Computed values

1. β-Si3N4(0001) with 6.0 NH2 and 6.0 NH per nm², band of the antisymmetric N-H stretch of weakly hydrogen-bonded NH2 bonded to Si (the higher in wavenumber of 2 such; one mode per cell) at the reacting site after the step N-H* + HfI4 → N-HfI3* + HI, 1.5 nm² cell: rev-vdW-DF2 (remark: the product may have lower forms) average length of the stretching bonds 1.017 angstrom